Simulation summary

According to GGA-PBE, ordered Hf0.75Zr0.25S2 (C2/m, no. 12) has an atomic volume of 22.0 A^3/atom.

According to MACE-MPA-0 (machine-learned potential), K4AlTaCl12 (R-3m) (+0.8% biaxial strain in the (10-10) plane) (remark: doubtful: it relaxed to a cell whose proportions differ from the given one's by over 8%) has an atomic volume of 31.3 A^3/atom.

At the SevenNet-0 (machine-learned potential) level, SrMgOS (R3m, no. 160) (at 4 GPa) shows an atomic volume of 17.2 A^3/atom.

According to DFT-LDA, 1T-TiSSe (P3m1, no. 156) has an atomic volume of 18.5 A^3/atom.